Computed values

crystal; symmetry; case; method; result; measured
AuMgBi; P3m1; -; DFT-HSE06; lowest optical-branch frequency at the BZ center (negative for an imaginary mode) 51.89 1/cm; -
PbClI; P3m1; on the lattice of CaClI; DFT (LDA); lowest optical-branch frequency at the BZ center (negative for an imaginary mode) 88.33 1/cm; -
Cu3PSSe3; Cm; -; DFT-PBEsol; lowest optical-branch frequency at the BZ center (negative for an imaginary mode) 54.06 1/cm; -
Bi6Ga5In; P3m1; -3% biaxial strain in the (0001) plane; BEEF-vdW; lowest optical-branch frequency at the BZ center (negative for an imaginary mode) 25.10 1/cm; -
zinc-blende indium(III) phosphide; F-43m; -1.5% biaxial strain in the (110) plane; DFT-r2SCAN; "lowest optical-branch frequency at the BZ center (negative for an imaginary mode) 300.9 1/cm; lattice thermal conductivity at 300 K, averaged over x, y and z 74.01 W/(m·K); average κL at 300 K (isotopically pure) 74.82 W/(m·K)"; unstrained InP (zincblende, F-43m): thermal conductivity = 0.7 W/(cm K) (300 K)
Ba2H2O2ClBr; P3m1; on the lattice of Sr2H2O2ClBr; SevenNet-0 (machine-learned potential); lowest optical-branch frequency at the BZ center (negative for an imaginary mode) 31.94 1/cm; -
CdMgSSe; P3m1; at 1.5 GPa; DFT-PBEsol; "lowest optical-branch frequency at the BZ center (negative for an imaginary mode) 44.13 1/cm; lattice thermal conductivity at 300 K, averaged over x, y and z 7.598 W/(m·K); κ_lat ⊥ c at 300 K 7.840 W/(m·K); κL along the c axis at 300 K 7.115 W/(m·K); average κL at 300 K (isotopically pure) 7.810 W/(m·K)"; -
AlCu2Ba; R-3m; +2.25% uniaxial strain along [0001]; DFT-r2SCAN; lowest optical-branch frequency at the BZ center (negative for an imaginary mode) 51.33 1/cm; -